Simulation summary

Crystal; Symmetry; System; Method; Remark; Result
Ga3AsBi2; I-4m2; -; DFT-r2SCAN; without LO-TO splitting; highest optical phonon frequency at Γ 227 1/cm
MnPb2I6; P-31m; -; rVV10; -; magnetic moment 0.56 Bohr magnetons per atom
PtCs2Cl2Br2; Pmm2; biaxial ε_∥ = -2%, (001) plane; DFT-PBEsol; without LO-TO splitting; highest optical phonon frequency at Γ 314 1/cm
GaV; Cmcm; -; DFT-r2SCAN; -; "average DOS within approximately ±0.2 eV of the Fermi level 0.460 states/eV per atom; mean Fermi velocity ⟨v_F⟩ 3.156 10⁵ m/s"
CdSiP2; I-42d; +2.4% uniaxial strain along [110]; DFT-r2SCAN; -; mean transverse strain ε_trans -0.740 %
HgAg2Cl2Br2; C2; -; DFT-HSE06; -; calculated smallest valence-to-conduction band gap at the same k-point 2.551 eV
L21 AlCo2Ta; -; uniaxially strained by -0.75% along [110]; DFT-r2SCAN; -; "mass density 10.46 g/cm³; mean nearest-neighbor separation 2.553 Å; shortest Co–neighbor distance in the first coordination shell 2.553 Å; maximum first-shell bond length around cobalt 2.569 Å; mean transverse strain ε_trans 0.195 %"
PtK2P2; Cmcm; -; AM05; -; formation energy per atom -0.51 eV atom⁻¹
ZrIrLiAl; F-43m; -; DFT-r2SCAN; -; calculated VBM–CBM gap 0.00 eV
Zn2Ti2C; R-3m; -; HSE12s+SOC; -; calculated VBM–CBM gap 0.00 eV
Sc6Co3IrSn2; I4mm; -; DFT-PBEsol; -; magnetic moment 0.05 Bohr magnetons per atom
AlTaHf2; P4/mmm; -; rev-vdW-DF2; -; "average DOS within approximately ±0.2 eV of the Fermi level 1.109 states/eV per atom; mean Fermi velocity ⟨v_F⟩ 2.819 10⁵ m/s"
Au2GeSe3; Imm2; -; DFT-PBEsol; -; formation energy per atom -0.02 eV atom⁻¹
InAg2; Cmcm; biaxial ε_∥ = +1.5%, (001) plane; SevenNet-0 (machine-learned potential); without LO-TO splitting; highest optical phonon frequency at Γ 136 1/cm
SiO2; C2221; +2.4% shear deformation between [100] and [010]; DFT-r2SCAN; -; "mean nearest-neighbor separation 1.607 Å; shortest O–neighbor distance in the first coordination shell 1.602 Å; maximum first-shell bond length around oxygen 1.615 Å"
InScO3; Pna21; -; DFT-PBEsol; -; cell volume per atom 11.7 Å³ per atom